According to PBE0-D3(BJ), gaseous PCl5 has a dipole moment of 0.00 D, a HOMO energy of -8.65 eV, a calculated HOMO-LUMO gap of 5.28 eV, a zero-point energy of 23.2 kJ/mol, a standard entropy at 298 K of 364 J/(mol K) and a harmonic wavenumber of the strongest infrared band of 588 cm-1.
At the rev-vdW-DF2 level, gaseous Ga2(NEt2)2(tBu)2H2 (from the crystal with space group P21/c, 2 formula units per primitive cell) shows a dipole moment of 0.00 D, a mean Ga-C bond length of 2.017 Å and a mean Ga-N bond length of 2.050 Å.
According to scalar-relativistic r2SCAN, a free pair of neutral carbon and iron atoms (sign convention: + for a positive Fe end, state: lowest found) has a dipole moment (0.1 Å apart) of -0.52 D, a dipole moment (0.125 Å apart) of -0.53 D, a dipole moment (0.15 Å apart) of -0.42 D, a dipole moment (0.2 Å apart) of -0.18 D, a dipole moment (0.25 Å apart) of -3.04 D and a dipole moment (0.3 Å apart) of -3.27 D.
According to ωB97M-V without VV10//ωB97X-D3(BJ), gaseous ZrCpBr2 (name: dibromo(cyclopentadienyl)zirconium) has a dipole moment of 3.67 D.
According to ωB97M-V without VV10//ωB97X-D3(BJ), gaseous Co(MeCp)(CO) (name: carbonyl(methylcyclopentadienyl)cobalt) has a dipole moment of 0.67 D.
According to scalar-relativistic r2SCAN, a free pair of neutral nitrogen and iron atoms (sign convention: + for a positive Fe end, state: lowest found) has a dipole moment (0.9 Å apart) of -2.21 D, a dipole moment (1 Å apart) of -1.36 D, a dipole moment (1.1 Å apart) of -0.44 D, a dipole moment (1.2 Å apart) of 0.47 D, a dipole moment (1.3 Å apart) of 1.65 D and a dipole moment (1.4 Å apart) of 2.38 D.
At the scalar-relativistic r2SCAN level, a free pair of neutral scandium and copper atoms (sign convention: + for a positive Cu end, state: lowest found) shows a dipole moment (1.8 Å apart) of -1.87 D, a dipole moment (2 Å apart) of -1.05 D and a dipole moment (2.2 Å apart) of -1.36 D.
At the ωB97M-V without VV10//ωB97X-D3(BJ) level, gaseous Mn(OH)2 (name: dihydroxomanganese) shows a dipole moment of 1.53 D.
According to ωB97M-V without VV10//ωB97X-D3(BJ), gaseous CFCl2I (name: dichlorofluoroiodomethane) has a dipole moment of 0.74 D.
At the scalar-relativistic r2SCAN level, an isolated pair of neutral Cu and Cd atoms (lowest electronic state found, positive if the Cd end is positive) shows a dipole moment (0.7 Å apart) of -0.49 D, a dipole moment (0.8 Å apart) of -0.51 D, a dipole moment (0.9 Å apart) of -0.03 D, a dipole moment (1 Å apart) of -0.04 D, a dipole moment (1.1 Å apart) of -0.47 D and a dipole moment (1.2 Å apart) of -0.67 D.
According to ωB97X-D3(BJ), gaseous Ga(SiF3)F2 has a dipole moment of 1.43 D.
At the PBE0-D3(BJ) level, gaseous PEtCl2 shows a dipole moment of 2.31 D, a HOMO energy of -7.41 eV, a calculated HOMO-LUMO gap of 6.44 eV, a zero-point energy of 182.9 kJ/mol, a standard entropy at 298 K of 350 J/(mol K) and a harmonic wavenumber of the strongest infrared band of 493 cm-1.